Calculated properties

SrZr(BO$_{3}$)$_{2}$ (space group R$\bar{3}$, #148)
functional: PBE
formation energy per atom: -2.93 eV per atom

Mn$_{2}$FeGa (space group Cmcm, #63)
functional: r2SCAN
formation energy per atom: -0.11 eV per atom

MgPdSi (space group P$\bar{6}$2m, #189)
functional: r2SCAN
formation energy per atom: -0.48 eV per atom

GdHg$_{3}$ (space group P6$_{3}$/mmc, #194)
functional: r2SCAN
formation energy per atom: -0.41 eV per atom

TiBeBC (space group P$\bar{3}$m1, #164)
functional: r²SCAN+rVV10
formation energy per atom: -0.74 eV per atom

BaCoTeO$_{6}$ (space group P6$_{3}$22, #182)
functional: r²SCAN+U
formation energy per atom: -1.70 eV per atom

LiSrAlAs2 (space group P2/m)
functional: r2SCAN
formation energy per atom: -1.05 eV per atom

barium tetrafluoroborate (space group Fm$\bar{3}$m, #225)
functional: r2SCAN
formation energy per atom: -3.47 eV per atom

Cs2HfCl6 (space group Fm-3m)
functional: HSEsol
formation energy per atom: -2.21 eV per atom

magnesium bromide (space group P$\bar{3}$m1, #164)
functional: r²SCAN+rVV10
formation energy per atom: -1.71 eV per atom
experimental value: formation enthalpy -123.7 kcal/mol (CdI2 type, 298 K)

Er$_{3}$Pd$_{2}$Al$_{3}$Ge (space group P$\bar{6}$2m, #189)
functional: PBE
formation energy per atom: -0.75 eV per atom

Bi$_{2}$CoIrSe$_{2}$ (space group P2$_{1}$, #4)
functional: r²SCAN+rVV10
formation energy per atom: -0.24 eV per atom